crystal & symmetry & method & remark & result & expt. \\
\hline
rhombohedral GdPtCuZn3 & R3m, rhombohedral & r2SCAN+rVV10 & - & largest atomic moment 7.05 μB; magnetisation 0.00 T; lead of parallel spins over the best other order -8.8 meV per magnetic atom & - \\
NiWN2 & P63/mmc & r2SCAN & - & largest atomic moment 1.51 μB; magnetisation 0.00 T; size of the spin polarisation at Fermi level 0.0 %; lead of parallel spins over the best other order -31.8 meV per magnetic atom & - \\
rhombohedral PdPt2Ag & R-3m, rhombohedral & r2SCAN & - & largest atomic moment 0.40 μB; magnetisation 0.12 T; size of the spin polarisation at Fermi level 39 %; lead of parallel spins over the best other order 1 meV per magnetic atom & - \\
MnCoAs & P4/nmm & r2SCAN & - & largest atomic moment 3.75 μB; magnetisation 0.00 T; size of the spin polarisation at Fermi level 0.0 %; lead of parallel spins over the best other order -76.4 meV per magnetic atom & - \\
CuNi3O4 & C2/m & r2SCAN & - & largest atomic moment 1.57 μB; magnetisation 0.00 T; lead of parallel spins over the best other order -78.8 meV per magnetic atom & - \\
trigonal MnPd3Te4 & P-3m1, trigonal & r2SCAN & - & largest atomic moment 4.21 μB; magnetisation 0.27 T; size of the spin polarisation at Fermi level 14 %; lead of parallel spins over the best other order 12 meV per magnetic atom & - \\
tetragonal Mn2ZnGa & P4/mmm, tetragonal & PBE & - & largest atomic moment 2.71 μB; magnetisation 1.17 T; size of the spin polarisation at Fermi level 38 %; lead of parallel spins over the best other order 53 meV per magnetic atom & - \\
La3EuIr2Si6 & P6/mmm & r2SCAN & - & largest atomic moment 6.72 μB; magnetisation 0.00 T; size of the spin polarisation at Fermi level 0.0 %; lead of parallel spins over the best other order -4 meV per magnetic atom & - \\
BeMn2S4 & Fd-3m & r2SCAN & - & largest atomic moment 3.80 μB; magnetisation 0.79 T; size of the spin polarisation at Fermi level 100 %; lead of parallel spins over the best other order 11 meV per magnetic atom & - \\
La2MnNbO6 & P21/c & r2SCAN & - & largest atomic moment 4.09 μB; magnetisation 0.35 T; lead of parallel spins over the best other order 10.8 meV per magnetic atom & - \\
hexagonal CrN & P-6m2, hexagonal & r2SCAN & - & largest atomic moment 1.79 μB; magnetisation 0.00 T; size of the spin polarisation at Fermi level 0.0 %; lead of parallel spins over the best other order -78 meV per magnetic atom & CrN (phase not stated): ordered moment 2.4 μB (for Cr, 77 K) \\
triclinic Mn2CrF6 & P-1, triclinic & r2SCAN+rVV10 & - & largest atomic moment 4.17 μB; magnetisation 0.00 T; lead of parallel spins over the best other order -19 meV per magnetic atom & - \\
monoclinic W2HI2Br3 & C2/m, monoclinic & r2SCAN+U+rVV10 & - & largest atomic moment 1.99 μB; magnetisation 0.00 T & - \\
monoclinic FeVO(PO4) & C2/c, monoclinic & r2SCAN+U & - & largest atomic moment 3.51 μB & - \\
cubic Na2Fe3SbO8 & P4332, cubic & r2SCAN+U & the magnetic order is undecided & largest atomic moment 3.98 μB; magnetisation 0.35 T; lead of parallel spins over the best other order -19 meV per magnetic atom & - \\
CuNiO2 & C2 & r2SCAN & - & largest atomic moment 1.54 μB; magnetisation 0.00 T & - \\
cubic Mn4Ni3CuAs4 & P-43m, cubic & r2SCAN & - & largest atomic moment 3.85 μB; magnetisation 1.09 T; size of the spin polarisation at Fermi level 92 %; lead of parallel spins over the best other order 123 meV per magnetic atom & - \\
trigonal VF2 & P-31m, trigonal & r2SCAN+U & the magnetic order is undecided & largest atomic moment 2.31 μB; magnetisation 0.32 T; lead of parallel spins over the best other order -42 meV per magnetic atom & - \\
monoclinic Mn5CuAu3 & C2, monoclinic & r2SCAN & - & largest atomic moment 4.02 μB; magnetisation 0.00 T; size of the spin polarisation at Fermi level 0.0 %; lead of parallel spins over the best other order -314 meV per magnetic atom & - \\
Rb2CuCoF6 & Cmmm & r2SCAN+U & - & largest atomic moment 2.60 μB; magnetisation 0.00 T; lead of parallel spins over the best other order -17 meV per magnetic atom & - \\
monoclinic LiCr5S8 & C2/m, monoclinic & r2SCAN & - & largest atomic moment 2.76 μB; magnetisation 0.00 T; lead of parallel spins over the best other order -28 meV per magnetic atom & - \\
monoclinic SrCa3MnO5 & Cm, monoclinic & r2SCAN+U & the magnetic order is undecided & largest atomic moment 4.30 μB; magnetisation 0.42 T; lead of parallel spins over the best other order 0.0 meV per magnetic atom & - \\
tetragonal RbLiFeTe2 & I-4m2, tetragonal & r2SCAN & - & largest atomic moment 3.34 μB; magnetisation 0.00 T; lead of parallel spins over the best other order -182 meV per magnetic atom & - \\
NaMnCl3 & R-3 & PBE & - & largest atomic moment 4.36 μB; magnetisation 0.00 T; lead of parallel spins over the best other order -6 meV per magnetic atom & - \\